| Formula | Symmetry | System | Theory | Result |
|---|---|---|---|---|
| ZrVC2 | C2/m | - | PET-OMat-S (machine-learned potential) | V/N 11 A^3/atom |
| In3Ga2P3As2 | R3m | - | SevenNet-0 (machine-learned potential) | V/N 25 A^3/atom |
| ZrTeO4 | Cmmm | - | PBE | V/N 14 A^3/atom |
| ScBN2 | P3m1 | lattice parameters set to AlBN2 values | PBE0 | calculated energy band gap 3.6 eV |